Simulation summary

Sc2Mg2Rh (space group I4/mmm, tetragonal)
functional: DFT-r2SCAN
11 component of the elastic stiffness tensor in Voigt notation: 108 GPa
12 component of the elastic stiffness tensor in Voigt notation: 42.5 GPa
13 component of the elastic stiffness tensor in Voigt notation: 49.3 GPa
33 component of the elastic stiffness tensor in Voigt notation: 76.4 GPa
44 component of the elastic stiffness tensor in Voigt notation: 53.3 GPa
66 component of the elastic stiffness tensor in Voigt notation: 18.4 GPa

Ni3SnSe2S2 (space group C2)
functional: DFT-r2SCAN
number of 3d electrons per nickel atom in filled states: 8.7
nickel 3d band centre (filled states only, Fermi level at zero): -2.22 eV
number of 5s electrons per tin atom in filled states: 1.4
tin 5s band centre (filled states only, Fermi level at zero): -8.21 eV
number of 5p electrons per tin atom in filled states: 2.0
number of 4p electrons per selenium atom in filled states: 4.6

V4Ni15Cu (space group P4/mmm)
functional: DFT-r2SCAN
minimum V–Ni interatomic distance: 2.39 Å
Ni–Ni nearest-neighbor distance: 2.46 Å
minimum Ni–Cu interatomic distance: 2.49 Å

YTiZn4 (space group F-43m)
functional: r2SCAN + spin-orbit coupling
spin part of the magnetisation: 0.27 T

Co7NiP4 (space group Pm, monoclinic)
functional: DFT-r2SCAN
bulk modulus: 214 GPa

Rb2NaInP2 (space group Ibam, orthorhombic)
functional: r2SCAN+rVV10
average volume per atom: 28.6 Å³/atom

Ni2PtSe4 (space group P-1, triclinic)
functional: DFT-r2SCAN
remark: metallic, and in good metals electrons carry most of the heat
B/G ratio: 2.36
P-wave velocity VP: 4.06 km s⁻¹
transverse elastic wave velocity vt: 2.11 km s⁻¹
average sound speed v_avg: 2.36 km s⁻¹
Debye temperature: 267 K
glass limit of κ_lat: 0.66 W/(m·K)

Y6Ni2Bi (space group Immm)
functional: DFT-r2SCAN
ΔEf: -0.39 eV atom⁻¹

BaTiOF4 (space group Pbcm)
functional: r2SCAN shifted to the HSE06 gap
n(0): 1.73
high-frequency dielectric constant ε∞: 2.99
index of refraction n for 589 nm light: 1.76
Δn (long-wavelength limit): 0.110
Δn at 589 nm: 0.127
constringence: 37

Eu2AgGa7 (space group P-4m2, tetragonal)
functional: DFT-r2SCAN
average volume per atom: 20.2 Å³/atom

TbPdSn (space group Pnma, orthorhombic)
functional: DFT-r2SCAN
real part ε1 of the complex permittivity for 633 nm light: 0.51
imaginary relative permittivity (2nk) at 633 nm: 13

Li2CaNpCl8 (space group P-1, triclinic)
functional: r2SCAN+U
minimum Li–Cl interatomic distance: 2.33 Å
minimum Np–Cl interatomic distance: 2.58 Å
minimum Ca–Cl interatomic distance: 2.68 Å

Sc4In3Sn (space group Pmma, orthorhombic)
functional: DFT-r2SCAN
number of 5s electrons per tin atom in filled states: 1.4
tin 5s band centre (filled states only, Fermi level at zero): -7.86 eV
number of 5p electrons per tin atom in filled states: 3.0
tin 5p band centre (filled states only, Fermi level at zero): -3.02 eV

Mg2Ni2Al (space group C2/c, monoclinic)
functional: DFT-r2SCAN
resistivity × MFP, worst axis: 23.9 ×10⁻¹⁶ Ω m²

BaRhZnGa2 (space group P4/mmm, tetragonal)
functional: DFT-r2SCAN
average QTAIM atomic volume of Ba: 27.8 Å³
average QTAIM atomic volume of Rh: 22.2 Å³
average QTAIM atomic volume of Zn: 19.9 Å³
average QTAIM atomic volume of Ga: 21.7 Å³

K2Fe2Br7 (space group P-1)
functional: r2SCAN+U+rVV10
me* at 10° from the (100) plane normal: 35 m_e
me* at 17° from [011]: 46 m_e

K4ReO4 (space group C2/m, monoclinic)
functional: DFT-r2SCAN
density-of-states mass of conduction electrons: 8.2 m_e
CB effective density of states at 300 K: 5.9e+20 cm⁻³
energy of the next same-spin conduction band above the lowest conduction band: 0.28 eV
hole effective mass: 23 m_e
valence-band density-of-states effective mass: 11 m_e
effective density of states in the valence band at 300 K: 9.1e+20 cm⁻³

BaPr2In2O7 (space group P42/mnm, tetragonal)
functional: DFT-r2SCAN
average volume per atom: 15.1 Å³/atom

Ba3Pt8Sn (space group R3m)
functional: DFT-r2SCAN
number of 5p electrons per tin atom in filled states: 2.4
tin 5p band centre (filled states only, Fermi level at zero): -3.81 eV

Ba2Cm(BO3)2Cl (space group P21/m, monoclinic)
functional: DFT-r2SCAN
Cm spin moment magnitude (with SOC): 6.21 μB

YSiF7 (space group P21, monoclinic)
functional: r2SCAN shifted to the HSE06 gap
n(0): 1.43
high-frequency dielectric constant ε∞: 2.04
index of refraction n for 589 nm light: 1.43
Δn (long-wavelength limit): 0.015
Δn at 589 nm: 0.016
constringence: 120

Ni5CoTe12 (space group C2/m, monoclinic)
functional: r2SCAN+rVV10
average volume per atom: 23.3 Å³/atom

GdY2As3 (space group P-3m1)
functional: DFT-r2SCAN
magnetic moment: 1.17 μB/atom

Mg6Ag2In (space group Immm)
functional: DFT-r2SCAN
average QTAIM atomic volume of Mg: 9.5 Å³
average QTAIM atomic volume of Ag: 42.1 Å³
average QTAIM atomic volume of In: 51.8 Å³

BaSr7Cu4Co4O24 (space group Cm, monoclinic)
functional: DFT-HSE06
size of the largest magnetic moment inside any cobalt atomic sphere: 3.07 μB
size of the largest magnetic moment inside any copper atomic sphere: 0.88 μB
size of the largest magnetic moment inside any oxygen atomic sphere: 0.34 μB

Mn3Se2S2 (space group P-1, triclinic)
functional: DFT-r2SCAN
bulk modulus: 50 GPa

NaBa2CuO4 (space group P4/mmm, tetragonal)
functional: DFT-r2SCAN
mn* parallel to the (001) plane: 0.71 m_e
electron effective mass along the c axis: 36 m_e

Ca2Cu3O5 (space group Cmmm, orthorhombic)
functional: DFT-r2SCAN
splitting between the top valence band and the next same-spin band: 0.20 eV

In3ZrF7 (space group P1, triclinic)
functional: DFT-r2SCAN
bandgap (r2SCAN, SOC not included): 2.34 eV

CaRhF6 (space group R-3, rhombohedral)
functional: DFT-r2SCAN
mean combined spin moment of each Rh atom and the polarization it induces: 1 μB

Sr2RhN (space group P4/mmm, tetragonal)
functional: r2SCAN+rVV10
reflectance (λ = 450 nm): 46 %
reflectance (λ = 550 nm): 50 %
reflectance (λ = 633 nm): 48 %
reflectance (λ = 650 nm): 48 %

Cs2Sc2NpTe6 (space group C2/m, monoclinic)
functional: r2SCAN+rVV10
average volume per atom: 39.1 Å³/atom